At the DD-PBE0 on HSE06 geometries level, Ge on Al's site next to a vacancy of Al in wurtzite AlN (space group P63mc) (charge 0, spin 1, about C1 symmetry, nucleus: Al with 4 N at 1.87 to 1.92 Å, 4.59 Å from the atom with the most spin) shows an e²qQ/h of ²⁷Al of 6.08 MHz and a spin-up minus spin-down electron count in the atom's Voronoi cell of -0.004 electrons.

At the HSE06 ΔSCF on r2SCAN geometries level, an O atom (neighbours In at 2.05 Å (which has 5 O), In at 2.06 Å (5 O), In at 2.14 Å (5 O); 2.54 Å from the defect) at an O vacancy with one H 3.5 Å away (charge -1; as H on metal; the missing O was bonded to 3 In and 1 Zn; the metals nearest to the vacant site are In at 1.9 Å, In at 2.2 Å, In at 2.2 Å, In at 2.4 Å and Zn at 2.9 Å) in amorphous 4:2:3 indium-gallium-zinc oxide (remark: not checked against measurements; a learned potential made the glass; it may ionize in a larger cell; metals trap two of the electrons, and in HSE06 such forms are almost never as stable as charge +1; without the cell's charged background, about 0.2 eV higher per unit of positive charge) shows an E_B(O 1s) − ⟨E_B(O 1s, defect-free film)⟩ of -1.75 eV.

According to DFT (r2SCAN), one chlorine atom introduced into the amorphous Ru37Ta37N26 structure (in one cell, at the most stable site, with nearby atoms Ru 2.43, Ta 2.49, Ta 2.52, Ta 2.86, Ta 3.05, Ta 3.11 Å away, without zero-point energy) (remark: not checked against measurements; a site's energy may be too low, if the glass itself settled; a most stable site has a host atom moved to another place, and a lower one may have been missed; a learned potential made the glass) has an incorporation energy per atom at the most stable site (Cl2 gas reference) of -0.01 eV.

According to DFT (r2SCAN), a Zn atom (bonded to 3 O and 1 H; to 4 O without the defect; 1.81 Å from the defect) at an O vacancy holding one H (charge -1; as H on metal; the missing O was bonded to 2 In and 2 Zn; nearest metals Zn at 1.8 Å, Zn at 2.0 Å, In at 2.3 Å, In at 2.7 Å and Zn at 3.4 Å) in amorphous In-Zn-O with In:Zn = 1:5 (remark: such values missed their lab check; a learned potential made the glass; it may ionize in a larger cell; metals trap two of the electrons, and in HSE06 such forms are almost never as stable as charge +1) has a C_Q(⁶⁷Zn) of 23.7 MHz and a η (EFG) of 0.27.

According to r2SCAN on HSE06 geometries, C on Si's site next to interstitial K in alpha-quartz SiO2 (space group P3221) (charge 0, spin 1/2, about C1 symmetry, nucleus: Si with 4 O at 1.60 to 1.64 Å, 2.67 Å from the atom with the most spin) (remark: the isotropic part lacks core polarization) has a ²⁹Si a_iso of -13.4 MHz and an axial spin-dipolar term b of the ²⁹Si A-tensor (A∥ = a_iso + 2b) of -1.86 MHz.

According to hybrid DFT (HSE06), interstitial Ag in alpha-Ga2O3 (space group R-3c) (remark: a lower state may be missing; this method missed its lab check on levels) has an emission linewidth at 300 K for electron capture by the +2 charge state of 0.74 eV.

At the level of a collision-limit estimate on CCSD(T)//PBE0-D3(BJ) with Lindemann falloff, the gas-phase reaction Al(CH3CH(CH2)CH3)2(Me-amd) → Al(CH3CH(CH2)CH3)2 + Me-amd (Me-amd: N,N'-dimethylacetamidinate) (remark: not checked against measurements; the program warned about an electronic state) shows a log10 of the upper limit to the rate constant in s⁻¹ at 300 °C in 100 Pa of N2 of -25.2.

According to r2SCAN+rVV10, a substrate-free HfO2 film 6 cation layers thick, cut parallel to the (-111) plane of the monoclinic P21/c crystal (clean, co-doped with 1 La_Hf + 1 F_O per 44 Å² cell in the outermost cation layer) (remark: not checked against measurements) has a mean change on doping in the bond vectors of cation layer 1, counted from the face near the dopants of 0.30 angstrom, a mean change on doping in the bond vectors of cation layer 2, counted from the face near the dopants of 0.07 angstrom, a mean change on doping in the bond vectors of cation layer 3, counted from the face near the dopants of 0.02 angstrom, a mean change on doping in the bond vectors of cation layer 4, counted from the face near the dopants of 0.01 angstrom, a mean change on doping in the bond vectors of cation layer 5, counted from the face near the dopants of 0.01 angstrom and a mean change on doping in the bond vectors of cation layer 6, counted from the face near the dopants of 0.01 angstrom.

According to r2SCAN+rVV10, a top Zr atom (originally bonded to 6 F) carrying 3 OCH3 (the surface has 3 F fewer) on β-ZrF4(-111) (1.80 nm² cell) (remark: a state may be metastable) has a Bader charge of the Zr atom of 2.78 e, a total ligand charge from Bader analysis of -1.78 e, an outward displacement Δz of the zirconium atom of 0.01 angstrom, a bond length from the Zr atom to its nearest bonded surface atom of 2.04 angstrom and a number of remaining Zr–surface bonds of 3.

According to PBE0-D3(BJ)/SMD//B3LYP-D4 with no outer waters, the aqueous conversion of [La(NH2OH)(OH)(H2O)6]²⁺ (square antiprismatic, singlet, ligand bound by 1 amine N, protonated at O on N) to [La(NH2O)(H2O)6]²⁺ (dodecahedral, singlet, ligand bound by 1 O on N and 1 amine N) (balanced by liquid water; ligand, in any protonation state: hydroxylamine) (remark: not checked against measurements) has a standard free energy change ΔG° at 25 °C of -4.4 kJ/mol.

At the DFT (r2SCAN) level, an O atom (bonded to 2 In, 1 Ga and 1 Zn; 2.96 Å from the defect) at interstitial H (charge +1; as a hydroxyl; nearest metals In at 2.5 Å, In at 2.6 Å, In at 2.8 Å, In at 2.9 Å and Ga at 3.1 Å) in amorphous 2:3:1 indium-gallium-zinc oxide (remark: not checked against measurements; a learned potential made the glass; without the cell's charged background, about 0.2 eV higher per unit of positive charge; with the core hole its sign may differ) shows an initial-state O 1s core-level shift (CLS) from the mean O binding energy in the defect-free film of -0.09 eV and an O 1s binding energy shift without final-state effects, relative to the same atom in the absence of the defect of 0.01 eV.

At the r2SCAN+rVV10 level, the reaction Sn-O + NH3 → Sn-NH2 + H-O of one molecule with one Sn-O bond in amorphous phase of SnO2 (for one representative 2.07 Å Sn–O bond, attacked Sn coordinated by 5 O, leaving O by 3 Sn, at 113° and 128° to the breaking bond) (remark: a learned potential made the glass; other bonds change too; the attacked bond doesn't fully break; includes a lasting rearrangement of the glass) shows a transition-state ΔZPE with respect to the free molecule and the bare glass of 0.06 eV and a ZPE correction to the reaction energy (from the gas-phase molecule and pristine glass) of 0.13 eV.

According to DFT (r2SCAN), an In atom (neighbours O at 2.13, 2.16, 2.20, 2.25 and 2.28 Å; H at 1.78 Å; nearest metal In at 3.21 Å; 1.78 Å from the defect) at an O vacancy holding two H (charge 0; as two H on metals; the missing O was bonded to 3 In; nearest metals In at 2.1 Å, In at 2.2 Å, In at 2.2 Å, In at 3.0 Å and In at 3.4 Å) in amorphous 4:1:1 indium-gallium-zinc oxide (remark: such values missed their lab check, which had only other elements; a learned potential made the glass) has a ¹¹⁵In C_Q of -282 MHz and a η (EFG) of 0.47.

According to rev-vdW-DF2, Cl diffusion along the coincidence interface of Cu(111) with two sheets of 2H-MoS2 (19:12 supercell match, relative rotation 6.6°, with the strain (-0.2% and -0.2%) applied to MoS2) (remark: the same calculation in r2SCAN missed its lab check; an idealized interface) has an E_segr vs the solute in its ground-state site in bulk Cu (<0 = bound) of -1.32 eV.

According to PBEsol ΔSCF on r2SCAN+rVV10 geometries, an O atom (in O2Ru; bonded to Ru, and to 3 Ti of the surface; one of 2 alike) of reacted RuO4 (split into ORu (on Ti) and 3 × O (on Ti)) on bare Ti(0001) (coverage 0.84 per nm²) (remark: its lab check passed, but had no case like this; other products may be lower) has an O 1s core-level binding energy relative to E_F (calibrated against one experimental peak) of 531.00 eV.

According to harmonic transition-state theory on r2SCAN+rVV10//rev-vdW-DF2, the reaction Ru(acac)2(CO)2* → Ru(CH3C(O)CC(CH3)O)(acac)(CO)2* + H* on Ru/Si-terminated CsCl-type RuSi(110) (acac: acetylacetonate) (remark: the same calculation in rev-vdW-DF2 missed its lab check on barriers) has a log10 of the forward rate constant in s⁻¹ at 300 °C of 5.6 and a log10 of the forward rate constant in s⁻¹ at 400 °C of 6.7.

According to harmonic transition-state theory on RPBE//rev-vdW-DF2, the reaction Rh(MeCp)(chd)* → Rh(cyclo[C(CH2)CHCHCHCH])(chd)* + H* on Rh(211) precovered with 11.2 H per nm² (1.78 nm² cell, chd: 1,3-cyclohexadiene) (remark: the saddle has no imaginary mode on a rigid slab; may be too fast, as any rise to the separated fragments isn't counted) has a log10(reaction probability per collision from the gas) at 300 °C, site blocking by the layer ignored of -21.4.

At the r2SCAN+rVV10 with HSE06 band edges + a hydrogenic model with r2SCAN's band mass level, Zr on Bi's site in rhombohedral Bi2Se3 (space group R-3m) (remark: spin-orbit coupling matters here, and is left out; less sure for a partly filled d or f shell; this method missed its lab check) shows an E(1+/0) - E_VBM of 0.81 eV and an E_CBM - E(1+/0) of 0.00 eV.

According to r2SCAN+rVV10, wurtzite GaN with 12.5% Mg and 4.17% W on the cation sublattice (fully relaxed Ga40Mg6W2N48 supercell, one special quasi-random structure) has an effective CN of N of 3.9 and an average length of bonds to N of 1.952 angstrom.

According to HSE06 on r2SCAN geometries, As substituting for Ga at the Ga-core Lomer edge dislocation in GaP (space group F-43m, no. 216) (Burgers vector 1/2⟨110⟩, line along ⟨110⟩, glide plane (001), core structure: 5/7 ring, one defect per 15.4 Å of line) (remark: the same calculation in r2SCAN missed its lab check in Si; includes the potential of a charged line, which depends on the cell; the crystal between the cell's cores is strongly sheared) has a defect–dislocation interaction energy, attraction counted as positive, Fermi energy 0.5 eV above the valence band edge of 2.53 eV and a defect–dislocation interaction energy, attraction counted as positive, Fermi energy 1.59 eV above the valence band edge of 1.76 eV.

At the binary-encounter-Bethe (BEB) theory on G0W0 levels//ωB97X-D3(BJ) level, gaseous SePh2 (name: diphenylselenium) (remark: not checked against measurements) shows an electron energy E_max at peak ionization cross section of 68 eV.

At the hybrid DFT (HSE06) level, interstitial C atom in the vicinity of the a-Al2O3/a-InGaZn4O7 interface (0.1 Å into the amorphous Al2O3 from interface 2, bonded to 2 O + 1 Zn at charge +3, bonded to 1 Ga + 1 O + 1 Zn at charge 0, Fermi level at the VBM of amorphous InGaZn4O7, against graphite) (remark: one site in one model; includes a wider rearrangement of the stack; the defect moves or rebonds away from this site; not checked against measurements) shows a ΔE_f, charge state +3 of -3.90 eV and a ΔE_f, charge state +2 of -3.35 eV.

According to r2SCAN on r2SCAN+rVV10 geometries, the reaction Al-O + H2 → Al-H + H-O of one molecule with one Al-O bond in amorphous phase of Al2SiO5 (at one 1.7 Å bond selected for low transition-state and product energies, attacked Al coordinated by 4 O, leaving O by 2 Al, Al–O–Al angle 126°) (remark: the same calculation in r2SCAN+rVV10 missed its lab check on reaction energies; a learned potential made the glass; the search is unsure in glasses with a metal; the attacked bond doesn't fully break) has a product-state energy with the free molecule plus empty glass as the zero of energy (negative = more stable) of 0.37 eV.

According to LDA on r2SCAN+rVV10 geometries, a free-standing (011) film of 8 cation layers cut from monoclinic (P21/c) Hf0.5Zr0.5O2 (Hf and Zr in alternate planes, with 1 × (O added as a peroxide) on each face per 38 Å² cell) (remark: not checked against measurements) has a surface formation energy (mean of both faces, relative to the crystal and free O2 at 0 K) of 1.67 J/m^2, a ΔE vs. bulk m-phase (P21/c) and free O2 at 0 K of 488.6 meV per cation, an energy to add oxygen from O2 to the adsorbate-free film as peroxide, per added atom (negative if downhill) of -0.214 eV and an absolute vacuum-level difference between the two surfaces of 0.14 eV.